DFT results

[r²SCAN+rVV10] Mo2STe3 in Imm2, Bi substituting for Te (site 3 of 3), 16.7% Bi (remark: doubtful): total magnetic moment per cell = 0.445 μ_B, largest local magnetic moment (spin contribution) = 0.340 μ_B
[GGA-PBEsol] GaIn3As2Sb2(010) surface in Cm, 4.4 Å film: CBM depth below vacuum = 3.74 eV
[GGA-PBEsol] SnNi2Nb8Si in P422: ΔHf = -0.20 eV atom⁻¹
[optB88-vdW] rock salt InN, W_In defect, 1 in 16 (remark: doubtful): DOS near EF (about ±0.4 eV) = 0.243 states/eV per atom
[DFT-LDA] ZrMoN2 in P-6m2, (11-20) surface, 8.8 Å film: DOS near EF (about ±0.2 eV) = 0.502 states/eV per atom
[PBE+D3] α-Ga2O3, V_Ga[0] defect, 40-atom cell: calculated width of the largest electronic gap close to EF = 2.617 eV, calculated energy of the lowest unoccupied state relative to the highest occupied state = 0.000 eV; vs observed: undoped Ga2O3 (α, corundum, R-3c): band gap 5.1 eV
[GGA-PBE] CrVCl6 in R3, sheet, 2 layers: largest local magnetic moment (spin contribution) = 2.730 μ_B
[PBE+D3(BJ)] W2S3Te in Pmn21, sheet, 3 layers (remark: doubtful): work function φ = 5.72 eV
[PBE+D3(BJ)] 1T-HfS2 in P-3m1, P substituting for S, under -1% of biaxial strain in the (0001) plane, 1 in 18: unit-cell edge length a = 3.569 Å, c = 5.679 Å, avg. dopant–NN distance (3 neighbors) = 2.554 Å, atomic volume change ΔΩ/Ω0 = -1.710 %
[MACE-MPA-0 (machine-learned potential)] AlInP2 in P-4m2, Ga_Al defect, 1 in 8: substitutional energy = 0.47 eV
[r²SCAN] hexagonal Na3Sb(0001) surface, 4.7 Å film: CBM depth below vacuum = 1.79 eV; vs observed: Na3Sb (hexagonal, P63/mmc): electron affinity 2.5 eV (n-type)
[GGA-PBE] LiBeAs in P4/nmm: calculated smallest direct gap = 1.310 eV
[PBE+D3(BJ)] wurtzite MgTe(10-10) surface, 16.0 Å film: VBM depth below vacuum = 5.82 eV
[r²SCAN] Ga6SbBi5 in Pmm2, neutral Ga vacancy (site 2 of 4), 24-atom cell: average displacement of first-nearest-neighbor atoms away from the defect site = -0.314 Å, largest displacement magnitude among host-lattice atoms = 0.386 Å
[optB86b-vdW] NbWS2Se2 in Cm: DOS near EF (about ±0.2 eV) = 0.491 states/eV per atom
[DFT-LDA] cubic antiperovskite Ca3NP: effective mass of electrons = 0.26 m0
[revPBE] NbYO4 in P21: calculated width of the largest electronic gap close to EF = 2.697 eV, calculated energy of the lowest unoccupied state relative to the highest occupied state = 2.697 eV; vs observed: NbYO4 (C2/c): optical gap 4.3 eV (luminescence excitation spectrum)
[GGA-PBE] SnZnMgSiO6 in R3: elastic stiffness constant C33 = 152.9 GPa, elastic stiffness constant C44 = 34.39 GPa, maximum phonon frequency at Γ (simulation cell) = 672.3 cm-1, ΔH_mix relative to MgZnSn2O6 (R3) and MgZnSi2O6 (R3) = 31.01 meV/atom, VRH Poisson's ratio = 0.253, longitudinal wave velocity of the polycrystalline aggregate = 5.934 km s⁻¹
[GGA-PBEsol] TiTaCN in R3m, (11-20) surface, 4.6 Å film: DOS near EF (about ±0.2 eV) = 0.484 states/eV per atom
[GGA-PBEsol] Cd4HgTe5 in I-4, (100) surface, 5.1 Å film: CBM depth below vacuum = 3.70 eV
[GGA-PBE] SnGe3Si2N8 in C2, neutral Sn interstitial, 28-atom cell, from the pure elements (remark: doubtful: it includes the strain energy of another functional's geometry): E_form = 8.11 eV
[DFT-LDA] KCu4S3 in P4/mmm: DOS near EF (about ±0.4 eV) = 0.506 states/eV per atom
[AM05] AlH3 in R-3c (remark: doubtful: it includes the strain energy of another functional's geometry): ΔHf = 0.02 eV atom⁻¹; vs observed: formation enthalpy -12 kJ/mol (298 K, calorimetry)
[r²SCAN] SnGe2Si3N8 in Pm, neutral Sn interstitial, 42-atom cell, from the pure elements: E_form = 4.35 eV
[GGA-PBE] VWN2(10-10) surface in P-3m1, 4.9 Å film: work function φ = 4.63 eV
[r²SCAN] B2 CoTi in Pm-3m: DOS near EF (about ±0.2 eV) = 0.606 states/eV per atom, ⟨vF⟩ = 4.130 10⁵ m/s, spin polarisation of the electronic states near the Fermi level = 67.08 %, largest local magnetic moment (spin contribution) = 1.398 μ_B
[MACE-MPA-0 (machine-learned potential)] Hf2CN(110) surface in P4/mmm, 9.2 Å film: surface formation energy = 1.77 J/m^2
[HSE] Si in Ia-3, neutral O interstitial, 32-atom cell: calculated energy of the lowest unoccupied state relative to the highest occupied state = 0.198 eV
[GGA-PBE] AlInYN3 in P3m1, V_N[0] defect (next to 3 Al and 3 Y), 24-atom cell: average displacement of first-nearest-neighbor atoms away from the defect site = 0.063 Å, largest displacement magnitude among host-lattice atoms = 0.118 Å
[GGA-PBEsol] orthorhombic W2C(001) surface, 7.8 Å film: ⟨dNN⟩ = 2.075 Å, geometric slab thickness excluding atomic radii = 6.348 Å, minimum atomic pair distance r_min = 2.057 Å
[PET-OMat-S (machine-learned potential)] AlIn2P2As(11-20) surface in P3m1, 4.2 Å film: surface formation energy = 0.45 J/m^2
[HSE06@PBE] MoWSeTe3 in P3m1, V_Te[0] defect (site 1 of 3), 24-atom cell: calculated energy of the lowest unoccupied state relative to the highest occupied state = 0.635 eV